Simulation summary

We ran LDA on tetragonal BaLuCuCoO₅ (space group P4mm, No. 99) and found that its density of states within about 0.2 eV of the Fermi level is 0.521 states/eV per atom and its largest spin moment on one atom is 0.000 μB.
We ran HSE06 on orthorhombic MoTiSe₄ (space group Cmmm, No. 65) and found that its density of states within about 0.2 eV of the Fermi level is 0.529 states/eV per atom.
When rhombohedral CrFe₅Pt (space group R3m, No. 160) is calculated with SOGGA11, the density of states within about 0.2 eV of the Fermi level is 1.648 states/eV per atom, the spin polarisation near the Fermi level is -3.87 % and the largest spin moment on one atom is 2.478 μB.
We ran r2SCAN on orthorhombic CsCoS₂ (space group Immm, No. 71) and found that its density of states within about 0.2 eV of the Fermi level is 0.416 states/eV per atom, its spin polarisation near the Fermi level is 58.77 % and its largest spin moment on one atom is 2.465 μB.
We ran r2SCAN+rVV10 on tetragonal Ru₄Pd₄Ni (space group I4/mmm, No. 139) (+1% uniaxial strain along [001]) and found that its density of states within about 0.2 eV of the Fermi level is 1.435 states/eV per atom.
We ran HSE06 on orthorhombic IrCuAl₂ (space group Cmme, No. 67) (-2.4% uniaxial strain along [010]) and found that its density of states within about 0.2 eV of the Fermi level is 0.056 states/eV per atom, its energy relative to the unstrained cell is 7.807 meV/atom and its uniaxial stress, positive in tension is -7.830 GPa.
When monoclinic Os₂Ir (space group C2/m, No. 12) is calculated with r2SCAN, the density of states within about 0.2 eV of the Fermi level is 0.768 states/eV per atom.
We ran r2SCAN on tetragonal La₂FeGaC (space group P4/mmm, No. 123) (on the lattice of Sc2FeGaC) and found that its density of states within about 0.2 eV of the Fermi level is 0.630 states/eV per atom, its spin polarisation near the Fermi level is 6.77 % and its largest spin moment on one atom is 0.867 μB.
We ran PBEsol on cubic Mg₂Sc₆O (space group Fm3̄m, No. 225) (-3.6% biaxial strain in the (001) plane, other dimensions held) and found that its density of states within about 0.2 eV of the Fermi level is 1.062 states/eV per atom, its energy relative to the unstrained cell is 28.37 meV/atom and its mean in-plane stress, positive in tension is -6.483 GPa.
We ran PBEsol on hexagonal YbAu₃B₂ (space group P6/mmm, No. 191) (remark: doubtful: two programs disagree under PBEsol) and found that its density of states within about 0.2 eV of the Fermi level is 0.410 states/eV per atom.
When cubic MnPtCoGe (space group F4̄3m, No. 216) is calculated with LDA, the density of states within about 0.2 eV of the Fermi level is 1.027 states/eV per atom, the mean Fermi velocity is 2.558 10⁵ m/s, the spin polarisation near the Fermi level is -55.07 % and the largest spin moment on one atom is 3.249 μB.
When tetragonal Ru₃Pt₂NiAl₂ (space group P4/mmm, No. 123) is calculated with LAK, the density of states within about 0.2 eV of the Fermi level is 0.930 states/eV per atom.